Computed values

amorphous Si3N4 slab bearing 4.3 NH2 and 4.3 NH per square nanometer of surface, etch step (*N)2(*NH)SiF + HF(g) + H2O(g) → (*N)2SiF2 + *NH2 + H2O(g) (HF breaking the Si-N back bond (to *NH), with H2O as the proton's relay), fourfold-coordinated Si, initially 1.61 Å from F and 1.70/1.78/1.82 Å from its N neighbors, 1.70 Å bond dissociates, 1.16 nm² simulation cell | r2SCAN+rVV10 (remark: one patch of a glass that a learned potential made; one site of one small amorphous model; the surface is metastable, as it has a lower form) | position of the slab's highest filled level prior to reaction, with the vacuum level set to zero -4.74 eV | E_LUMO − E_vac of the slab before reaction -0.89 eV
amorphous mixed oxide of indium, gallium and zinc in the atomic proportions 3:1:1, O atom (bonded to 2 In and 1 Zn; 3.30 Å from the defect) at interstitial H (charge -1; as H on metal; nearest metals In at 1.8 Å, In at 1.9 Å, In at 3.1 Å, In at 3.3 Å and Ga at 3.4 Å) | LAK on r2SCAN geometries (remark: such values missed their lab check; a learned potential made the glass; usually not the lowest form at this charge) | ¹⁷O C_Q 3.09 MHz
amorphous In-Ga-Zn oxide (In:Ga:Zn = 2:1:1), O atom (bonded to 2 In and 2 Zn; 2.47 Å from the defect) at an O vacancy with one H 2.6 Å away (charge -1; as H on metal; the missing O was bonded to 1 In, 1 Ga and 2 Zn; the metals nearest to the vacant site are Ga at 1.6 Å, In at 1.7 Å, Zn at 2.2 Å, Zn at 2.3 Å and Zn at 3.6 Å) | r2SCAN meta-GGA (remark: not checked against measurements; a learned potential made the glass; metals trap two of the electrons, and in HSE06 such forms are almost never as stable as charge +1; without the cell's charged background, about 0.2 eV higher per unit of positive charge; with the core hole its sign may differ) | initial-state ΔBE(O 1s) vs. the O mean in the defect-free film -0.04 eV | initial-state ΔBE(O 1s) vs. the same atom without the defect -0.33 eV
reaction Si3H8* + Cl* → SiH3SiH2SiH2* + HCl* on Ni/Si-terminated NiSi(111) precovered with 6.9 Cl per nm², 1.16 nm² of surface per periodic cell | RPBE//rev-vdW-DF2 (remark: an adsorbed state may be short-lived; the layer rearranges into a higher form than its reference, and a lower one may exist; the surface itself rearranges) | E_act vs. separately adsorbed reactants 1.39 eV
α-Al2O3 in R-3c, Ge on Al's site next to a vacancy of O, net spin 1 μB at charge 0 and 0 μB at charge -1 | r2SCAN meta-GGA (remark: such energies were too low in their lab check) | vertical photoluminescence energy for electron capture at charge 0 0.62 eV | optical ionization energy (vertical) for electron detrapping from charge -1 3.12 eV | classical (Franck-Condon) emission energy for radiative hole capture at charge -1 4.03 eV | vertical valence-band-to-defect transition energy, initial charge 0 6.53 eV
Ru2Al3 in I4/mmm, iron substitutional on aluminum (Fe_Al), energetically preferred site among the inequivalent ones | PBEsol on r2SCAN geometries (remark: not checked against measurements) | solution energy of Fe relative to bulk Fe and bulk Al 1.59 eV
bare Ta(110), surface Ta atom (bonded to H and 10 Ta, and to Si of the adsorbate; 0.1 Å above the adsorbate-free surface's top heavy atom; Ta-Ta 2.77 to 3.61 Å, Ta-adsorbate Si 2.54 Å; one of 2 alike) beside reacted Si2H6 (split into H2Si2 (on Ta) and 4 × H (on Ta)), coverage 0.81 per nm² | PBEsol ΔSCF on r2SCAN+rVV10 geometries (remark: its lab check passed, but had no case like this; other products may be lower) | Ta 4f7/2 core-level binding energy (CLBE, Fermi-level reference, aligned to one measured peak) 21.82 eV | XPS chemical shift of Ta 4f7/2 from the substrate component 0.25 eV
the aqueous oxidation of the Si-H bond of Si(SiH3)3-H (a cluster model of silicon) by HO2⁻, 4 further explicit waters, etchant at 1 mol/L, multistep oxidation | B3LYP-D4/C-PCM (remark: this method missed its lab check) | free-energy increase ΔG at 25 °C between the two states identified by ωB97M-V as setting the barrier 91.0 kJ/mol
adsorbate-free cubic-phase TaN(100) with structural distortion, surface Ta atom (bonded to 5 N, and to O of the adsorbate; 0.5 Å below the adsorbate-free surface's top heavy atom; one of 2 alike) beside the adsorbed product of the step MoO2Cl2 → MoO2Cl* + Cl*, surface concentration Γ = 0.65 nm⁻² | PBEsol ΔSCF on r2SCAN+rVV10 geometries (remark: its lab check passed, but had no case like this; the thin slab distorts; the surface is metastable, as it has a lower form; the program warned about the relaxation's electronic state; the slab is probably too thin, so it may be 0.4 eV off; its calibration, in a metal, may not carry over; the product may have lower forms) | Ta 4f7/2 core-level binding energy (CLBE, Fermi-level reference, aligned to one measured peak) 24.06 eV
amorphous mixed oxide of indium, gallium and zinc in the atomic proportions 4:1:1, In atom (neighbours O at 2.07, 2.11, 2.12 and 2.29 Å; H at 2.40 Å; nearest metal Zn at 2.90 Å; 1.94 Å from the defect) at an O vacancy with one H 3.5 Å away (charge 0; as H on metal; the missing O was bonded to 2 In, 1 Ga and 1 Zn; the metals nearest to the vacant site are Zn at 1.9 Å, In at 1.9 Å, Zn at 2.7 Å, In at 2.7 Å and In at 3.5 Å) | r2SCAN meta-GGA (remark: a learned potential made the glass; it may ionize in a larger cell; this form is never the stable one in HSE06) | local s spin magnetization inside the PAW sphere 0.049 electrons | p-projected spin density integrated over the atomic PAW sphere 0.041 electrons | l = 2 spin population in the atom's PAW augmentation sphere 0.011 electrons
reaction NbCl5(NH3)(g) → NbCl5(g) + NH3(g) | CCSD(T)//ωB97X-D3(BJ) (remark: not checked against measurements) | dissociation energy at 0 K 1.11 eV
reaction of 5 Ti(CH3)Cl3, 3 SiCl4 and 16 H2, all gaseous, to give solid Ti5Si3 plus 5 CH4 and 27 HCl in the gas phase | rev-vdW-DF2 (remark: this method missed its lab check, putting depositions too far uphill) | reaction energy from total electronic energies 17.30 eV | Gibbs reaction energy at 200 °C, all gases at 1 bar each 12.70 eV | Gibbs reaction energy at 300 °C, all gases at 1 bar each 11.62 eV | Gibbs reaction energy at 400 °C, all gases at 1 bar each 10.58 eV
InGaZnO4 (R3m) with Y on 11.1% of the Zn sites (1.4×10²¹ cm⁻³), crystal with Ga and Zn in separate layers, periodic array of neutral dopants, at the undoped r2SCAN lattice, no spin-orbit coupling | r2SCAN meta-GGA (remark: not checked against measurements) | M_rms·V_cell for dopant scattering of electrons (q = 0.73 Å⁻¹, states 1.51 eV from Ec) 9 eV Å³
diamond cubic Si, selenium-indium pair (Se_Si–In_Si), global-minimum configuration found for each charge state | HSE06 hybrid DFT | relaxation volume for q = +1, EF at the VBM 16.0 Å^3 | relaxation volume of the defect with charge +1, electron chemical potential at the CBM 13.2 Å^3 | rate of change of the formation energy with equibiaxial tensile strain in (001), charge +1, Fermi level at the top of the valence band -123 meV/% | strain derivative of the defect formation energy for uniaxial stress along [110] (tensile strain positive), charge state +1, EF at the VBM, minimum over defect orientations -62 meV/% | formation energy change per unit tensile strain under [110] uniaxial stress, highest value over orientations, q = +1, EF at the valence band maximum -53 meV/%
amorphous Ga-Zn-O with Ga:Zn = 1:1, Zn atom (bonded to 4 O; 3.99 Å from the defect) at an O vacancy (charge 0; the missing O was bonded to 2 Ga and 1 Zn; nearest metals Ga at 1.5 Å, Ga at 1.7 Å, Zn at 2.5 Å, Ga at 3.5 Å and Ga at 3.8 Å) | r2SCAN meta-GGA (remark: such values missed their lab check; a learned potential made the glass) | ⁶⁷Zn quadrupole coupling constant (C_Q) 17.3 MHz | electric field gradient asymmetry parameter 0.20
defect complex of N_O and H near the interface of amorphous SiO2 on amorphous InGaZnO4, 3.0 angstroms inside the InGaZnO4 (amorphous) from interface 1 | HSE06 hybrid DFT (remark: one site in one model; the passivant doesn't stay bonded at the defect) | total spin magnetisation in charge state +6 0.00 Bohr magnetons
C impurity at the coincidence interface of (111)-oriented Cu and (110)-oriented W, site: most stable interstitial, area per solute: 1.11 nm², matched surface cells: 10:8, rotation: 5.3°, W strain: -0.3% and -2.3% | r2SCAN meta-GGA (remark: not checked against measurements; an idealized interface, with no sites tried inside the W) | energy change on moving the solute from an interstitial site in bulk Cu to the segregation site -1.92 eV
hydroxylated monoclinic HfO2(-111) surface (2.3 terminal OH/nm², 2.3 bridging OH/nm²), surface O atom (bonded to Hf, and to W of the adsorbate; accepting an H bond from O; level with the adsorbate-free surface's top heavy atom) beside the adsorbed product of the step O-W(NtBu)2(NMe2)* + H2O → O-W(NtBu)2(OH)* + HNMe2 (earlier: W(NtBu)2(NMe2)2 binds at O-H and loses NMe2 as HNMe2), surface concentration Γ = 0.76 nm⁻² | HSE06 ΔSCF on r2SCAN+rVV10 geometries (remark: its lab check passed, but had no case like this; the product may have lower forms) | O 1s binding energy (referenced to the vacuum level of the adsorbate-free surface, calibrated to one measured line) 535.42 eV | XPS chemical shift of O 1s from the substrate component 0.23 eV
polar orthorhombic (Pca21) ZrO2 with Sc on 12.5% of the cation sites and W on 6.25% of the cation sites, cell and ions relaxed to zero stress, single Zr26Sc4W2O64 SQS cell | HSE06 hybrid DFT | mean static dielectric constant at fixed strain 26.4 | static dielectric constant for E ∥ a (long axis), clamped cell 21.0 | ε22^S (static) 29.1 | clamped static relative permittivity along the polar axis c 29.1
bare AlN(10-10), surface Al atom (bonded to 3 N, and to F of the adsorbate; 0.1 Å above the adsorbate-free surface's top heavy atom; one of 2 alike) beside reacted BF3 (split into BF2 (on Al and N) and F (on Al)), coverage 1.08 per nm² | HSE06 ΔSCF on r2SCAN+rVV10 geometries (remark: its lab check passed, but had no case like this; other products may be lower) | XPS chemical shift of Al 2p3/2 from the substrate component 0.97 eV
4H-SiC in P6_3mc, carbon-titanium pair (C_i–Ti_Si), 4H polytype, charge -1, Cs symmetry, atom: the defect's C, with 1 C, 1 Si and 1 Ti as neighbours | r2SCAN meta-GGA | Einstein wavenumber ν̃_E in the stiffest direction with the remaining atoms held fixed 1241 1/cm | middle principal Einstein frequency of the atom with the rest of the lattice held fixed 690 1/cm | lowest principal Einstein frequency of the atom with the rest of the lattice held fixed 329 1/cm
HfZrO4 in Pc, yttrium-tungsten pair (Y_Hf–W_Hf), ordered alloy, lowest-energy configuration for each charge state | DD-r2SCAN (remark: not checked against measurements) | lowest of the three principal elastic dipole components, charge +1, Fermi level pinned to the VBM (positive = lattice dilation) -1.2 eV | intermediate principal value of the force dipole tensor (elastic dipole, positive for dilation of the crystal) in the +1 charge state, EF at the valence band top 3.7 eV | highest principal component of the elastic dipole tensor, P_max (charge state +1, Fermi level at the valence band maximum, positive for expansion of the host) 6.4 eV
GaAl3P4 in P-43m, iodine substitutional on phosphorus (I_P), chemically ordered alloy | r2SCAN with HSE06 band edges (remark: a further charge may be stable) | most positive stable charge 2 e | lowest thermodynamically stable charge state 0.00 e
Ta substituting for Ru at the Σ3 (111)[1-10] symmetric tilt grain boundary in CsCl-type RuAl, 1.62 solute atoms per nm² | RPBE (remark: not checked against measurements) | E_seg (best site, relative to the matching site in bulk RuAl, negative if bound) -0.48 eV
bare TiN(100), one impact of a neutral 50 eV Ar atom, incident at 55° from the normal, on a line that passes 1.89 Å from N at the top and 1.72 Å from Ti 0.2 Å below the top, slab at 0 K, depths below the host's highest atom, negative above it | r2SCAN molecular dynamics (remark: one trajectory, not a mean) | slab kinetic energy at 26.1 fs 0.43 eV | slab kinetic energy at 30.5 fs 1.02 eV | slab kinetic energy at 43 fs 8.84 eV | slab kinetic energy at 60.7 fs 11.88 eV | slab kinetic energy at 86.8 fs 11.60 eV | slab kinetic energy at 106.1 fs 13.63 eV
pristine (001) facet of C54-type TiSi2, C atom (in C3H8N; bonded to 3 H and C) of reacted Ti(NEtMe)4 (split into C9H24N3Ti (on Si and Ti) and C3H8N (on Ti)), surface concentration Γ = 0.64 nm⁻² | PBEsol ΔSCF on r2SCAN+rVV10 geometries (remark: its lab check passed, but had no case like this; the thin slab distorts; the surface is metastable, as it has a lower form; other products may be lower) | C 1s core-level binding energy (CLBE, Fermi-level reference, aligned to one measured peak) 284.88 eV
cubic Y2O3, bismuth substitutional on yttrium (Bi_Y), charge +1, spin 1/2, on the Y site with 6 O at a mean 2.28 Å, about S6 symmetry, nucleus: O with 1 Bi at 2.26 Å and 3 Y at 2.29 to 2.37 Å, 2.26 Å from the atom with the most spin, mean of 6 alike | PBEsol on HSE06 geometries (remark: this charge is never the stable one) | a_iso(¹⁷O) -30.1 MHz | anisotropic ¹⁷O hyperfine coupling constant b (A∥ = a + 2b) -17.4 MHz | electric quadrupole interaction constant eQV_zz/h of O-17 -3.94 MHz | spin density integrated over the atom's Voronoi cell 0.117 electrons
amorphous HfO2 film on amorphous InGaZn4O7, O atom (bonded to 1 Ga at 1.88 Å and 3 Zn at 2.02 to 2.17 Å; 5.0 Å from the defect's centre; 5.8 Å into the amorphous InGaZn4O7 from the other interface) at an O vacancy (charge 0; 5.5 Å into the amorphous InGaZn4O7 from the interface) in a stack | r2SCAN ΔSCF on HSE06 geometries (remark: atoms' shifts narrowly missed their lab check; one small model of the interface) | defect-induced shift in the O 1s binding energy of the same atom 0.25 eV
InSb:S (F-43m, N_S = 4.5×10²⁰ cm⁻³, 3.12% of Sb sites), non-SOC calculation, ordered array of charge-neutral dopants, undoped r2SCAN+rVV10 cell parameters | HSE06 on r2SCAN geometries (remark: not checked against measurements) | Fermi energy referenced to the CBM (RBA, dopant-free host, same electron density) 0.979 eV | Fermi-level DOS of the undoped crystal in the rigid-band approximation (RBA) at the same electron density n 2.5e+21 per eV per cm³
aqueous Si-Si bond oxidation reaction SiF3-SiH2F + H2O2 (cluster model of silicon), 3 more waters included explicitly, 1 mol dm⁻³ etchant, oxidation proceeds stepwise | PBE0-D3(BJ)/SMD//B3LYP-D4 (remark: this method missed its lab check) | ΔG‡ at 25 °C (maximum rise in G from the reactants or any prior minimum) 26.6 kJ/mol | per-bond log10 TST rate (rate in s⁻¹) for 1 M etchant at T = 25 °C 8.1
the aqueous equilibrium [Ru(C2H8N2)(H2O)4]²⁺ ⇌ [Ru(C2H8N2)(OH)(H2O)3]⁺ + H⁺, ligand, in any protonation state: ethylenediamine | PBE0-D3(BJ)/SMD//B3LYP-D4 with 12 explicit outer waters (remark: the same calculation in ωB97M-V/SMD missed its lab check; the method's mean absolute error on like measurements is 2.2 log units) | −log₁₀ Ka (T = 25 °C) 6.7
the aqueous cleavage of the Si-O bond of Si(OH)3-OSi(CH3)3 (a cluster model of a silylated oxide or low-k film) by HF2⁻, 3 further explicit waters, etchant at 1 mol/L, associative path | LC-ωPBE-D3(BJ)/SMD//B3LYP-D4 (remark: this method missed its lab check; the change with temperature is unreliable) | per-bond log10 TST rate (rate in s⁻¹) for 1 M etchant at T = 80 °C -1.8